Q: What does rev-vdW-DF2//r²SCAN+rVV10 give for the reaction I* + H* → HI(g) (recombinative desorption) at two neighbouring top atoms (Si-I and Si-H) on H-covered Si(111) surface, apart from the reacting sites (1.15 nm² surface cell) (remark: not checked against measurements)?
A: The reaction energy (to the separated products) is 3.29 eV.

Q: What does harmonic transition-state theory on RPBE//rev-vdW-DF2 give for c-[CH(O)CHCHCHCH]* → CHCHCHCH(CH)O* on Mo(111)?
A: The log10 of the forward rate constant in s⁻¹ (200 °C) is 1.7, the log10 of the forward rate constant in s⁻¹ (300 °C) is 3.7, the log10 of the forward rate constant in s⁻¹ (400 °C) is 5.1 and the log10 of the backward rate constant in s⁻¹ (300 °C) is 4.4.

Task: estimate the optB88-vdW//rev-vdW-DF2 result for RuO4(ads) → RuO3(ads) + O(ads) on Ru(0001) at a H precoverage of 11.8 nm⁻² (surface cell area 1.02 nm²) (remark: the same calculation in rev-vdW-DF2 missed its lab check on clean surfaces' barriers).
Answer: energy of the transition state relative to the gas-phase reactant -3.21 eV

Task: estimate the PBE0-D3(BJ) result for the gas-phase reaction SnH3Ph → SnH3 + Ph (remark: not checked against measurements).
Answer: bond dissociation enthalpy at 298 K 312.3 kJ/mol and reaction entropy at 298 K and 1 bar 149 J/(mol K)

Task: estimate the PBEsol on HSE06 geometries result for F_O-N_i in monoclinic hafnium(IV) oxide (q = +1, S = 1/2, 3-fold coordinated O site with a mean Hf–O distance of 2.08 Å, approximate C1 symmetry) (remark: this charge is never the stable one).
Answer: net spin on all the F atoms 0.00 electrons, net spin on all the Hf atoms 0.00 electrons, net spin on all the N atoms 0.65 electrons and net spin on all the O atoms 0.34 electrons

Q: What does r²SCAN+rVV10//rev-vdW-DF2 give for SiCl3OC(CH3)(CHC(CH3)(O))(a) fragmentation to acac(a) + SiCl3(a) on (011)-oriented PtSi with a terminating layer of Si (axes chosen so that b < a < c) (acac: acetylacetonate) (remark: the same calculation in rev-vdW-DF2 missed its lab check; only an estimate, as no saddle converged)?
A: The energy of the transition state relative to the gas-phase reactant is -1.55 eV.

Q: What does ωB97M-V//ωB97X-D3(BJ) give for the gas-phase dissociative ionization e⁻ + GeCl3(NCO) → GeCl3⁺ + NCO + 2 e⁻ (remark: not checked against measurements)?
A: The thermochemical threshold energy at 0 K is 12.34 eV.

Q: What does DFT-r2SCAN give for an In atom (with a share of the trapped electrons; neighbours O at 2.15, 2.19 and 2.26 Å; nearest metal In at 2.97 Å; 1.96 Å from the defect) at an O vacancy (charge 0; the missing O was bonded to 3 In and 1 Zn; nearest metals In at 2.0 Å, In at 2.4 Å, Zn at 2.6 Å, In at 2.8 Å and Zn at 3.4 Å) in amorphous In-Zn-O with In:Zn = 1:1 (remark: a learned potential made the glass)?
A: The gain of s electrons in the atom's sphere (relative to the same atom without the defect) is 0.20.

Task: estimate the B2GP-PLYP-D3(BJ)//ωB97X-D3(BJ) result for the reaction TaClBr2(g) + e⁻ → TaBr2⁺(g) + Cl⁻(g) + e⁻ (remark: not checked against measurements; a ground state's spin is unsure).
Answer: thermochemical threshold energy at 0 K 8.76 eV

Task: estimate the ωB97M(2)//PBE0-D3(BJ) result for the gas-phase reaction Hf(vinyl)4 → Hf(vinyl)3 + vinyl (remark: not checked against measurements).
Answer: bond dissociation enthalpy at 298 K 351.0 kJ/mol

Q: What does ωB97M-V//r²SCAN+rVV10 give for CHF3/Ge(100)-(2×1)-Cl (one Cl bonded to each dimer atom) (non-dissociative adsorption, θ = 0.78 nm⁻²) (remark: not checked against measurements)?
A: The adsorption energy (negative if bound) is -0.19 eV.

Q: What does ωB97M(2)//PBE0-D3(BJ) give for the gas-phase reaction GeCl3(OiPr) → GeCl3(OH) + propene (remark: not checked against measurements)?
A: The activation enthalpy at 298 K (one step) is 225.2 kJ/mol.

Task: estimate the PBE0-D3(BJ)/SMD//B3LYP-D4 result for the aqueous cleavage of the Al-O bond of Al(OH)2(H2O)-OSi(OH)3 (a cluster model of a silicate of Al) by NH2OH (by its O) (explicit solvation by 3 further H2O, 1 mol dm⁻³ etchant, mechanism in which the metal first coordinates the new ligand) (remark: this method missed its lab check; includes the metal's uptake of water; the metal may hold too few waters; forms with a further bridge, which can be much lower, were left out).
Answer: Gibbs energy of the product complex relative to the separated reactants (25 °C) -17.5 kJ/mol

Task: estimate the PBE0-D3(BJ)//ωB97X-D3(BJ) result for the gas-phase dissociative ionization e⁻ + TaH2Cl2 → TaH2Cl⁺ + Cl + 2 e⁻ (remark: not checked against measurements).
Answer: thermochemical threshold energy at 0 K 12.75 eV

Q: What does rev-vdW-DF2 give for HCO(ads) → CO(ads) + H(ads) on CoAl(110) with mixed Al/Co termination (remark: the saddle is mainly another motion than the bond's breaking)?
A: The C-H distance in the transition state (breaking bond) is 1.15 Å, the magnitude of the transition state's imaginary frequency (rigid slab) is 476 cm-1, the net Bader charge on the adsorbate in the transition state is -1.01 e and the zero-point correction to the forward barrier is -0.08 eV.

Q: What does r²SCAN+rVV10 give for the reaction Si-O + HBr → Si-Br + H-O of one molecule with one Si-O bond in OSG (SiCOH) with a Si-CH2-Si to Si-O-Si ratio of 1:3 (Si32C16O48H32 cell) (site selected for a low-energy activated complex, Si–O distance 1.64 Å, first shell of 3 O and 1 C for the attacked Si and 2 Si for the leaving O, Si–O–Si = 135°) (remark: the glass is a bond-switching model; rough, as the saddle's unstable mode wasn't resolved)?
A: The zero-point correction to the transition-state energy (relative to the free gas and the empty glass) is 0.12 eV.